Simulation summary

According to ωB97M-V//r²SCAN+rVV10, ZrCl4 adsorbed on a full inhibitor layer of aniline (bound by aniline + OH* → C6H6N* + H2O; 4.2 per nm²), less one molecule per cell, on amorphous HfO$_{2}$ surface bearing 6.7 OH groups per nm² (1.19 nm² surface unit cell) (remark: not checked against measurements; includes a rearrangement of the surface; one patch of a glass that a learned potential made) has a molecular E$_{ads}$, negative for exothermic adsorption of -2.09 eV.

According to r²SCAN+rVV10, tricarbonyl(trimethylenemethane)ruthenium adsorbed on a full inhibitor layer of p-toluidine (bound by toluidine → C7H8N* + ½ H2; 5.6 per nm²) on clean (100)-oriented TiN surface (1.78 nm² surface unit cell) (remark: not checked against measurements; its electronic state is in doubt) has a molecular E$_{ads}$, negative for exothermic adsorption of -0.38 eV.

According to r²SCAN+rVV10, H2 adsorbed on a full inhibitor layer of butanoic acid (bound by nPrCOOH → C4H7O2* + ½ H2; 6.1 per nm²) on bare Cu(111) surface (1.48 nm² surface unit cell) (remark: this method missed its lab check on layers' densities and losses) has a molecular E$_{ads}$, negative for exothermic adsorption of -0.11 eV.

According to RPBE//r²SCAN+rVV10, H2O adsorbed on a full inhibitor layer of trimethylamine (bound by NMe3 → C3H8N* + ½ H2; 3.4 per nm²) on bare W(110) (1.48 nm² cell) (remark: r2SCAN+rVV10 missed its lab check on layers' densities and losses) has a molecular E$_{ads}$, negative for exothermic adsorption of 0.17 eV.

According to optB88-vdW//r²SCAN+rVV10, tricarbonyl(trimethylenemethane)ruthenium adsorbed on a full inhibitor layer of benzoic acid (bound by PhCOOH + OH* → C7H5O2* + H2O; 3.4 per nm²), less one molecule per cell, on amorphous SiO2 with 4.1 OH per nm² (1.45 nm² cell) (remark: not checked against measurements; one patch of a glass that a learned potential made; the slab has a lower form) has a molecular E$_{ads}$, negative for exothermic adsorption of -1.08 eV.

At the rev-vdW-DF2//r²SCAN+rVV10 level, bis(hexafluoroacetylacetonato)copper adsorbed on a full inhibitor layer of aniline (bound by aniline → C6H6N* + ½ H2; 1.9 per nm²) on bare Ru(0001) (1.57 nm² cell) (remark: not checked against measurements) shows a molecular E$_{ads}$, negative for exothermic adsorption of -1.96 eV.

According to HSE06-D3(BJ)//r²SCAN+rVV10, H2 adsorbed on a full inhibitor layer of butyltrihydroxysilane (bound by Si(nBu)(OH)3 + OH* → SiC4H11O3* + H2O; 3.6 per nm²) on amorphous Al$_{2}$O$_{3}$ surface bearing 7.2 OH groups per nm² (1.11 nm² surface unit cell) (remark: r2SCAN+rVV10 missed its lab check on layers' densities and losses; one patch of a glass that a learned potential made; the slab has a lower form) has a molecular E$_{ads}$, negative for exothermic adsorption of -0.02 eV.